DFT results

crystal  system  method  remark  C 1s BE (vs. E_vac of the adsorbate-free surface, one-point calibration to experiment) [eV]
α-cristobalite SiO2(101) surface with 4.9 single silanol groups per nm²  C atom (in a molecule with no bond to the surface; bonded to N and 3 C; one of 2 alike) of intact adsorbed SiH2(NHtBu)2, surface coverage 0.61 nm⁻²  r2SCAN ΔSCF on r2SCAN+rVV10 geometries  its lab check passed, but had no case like this  291.78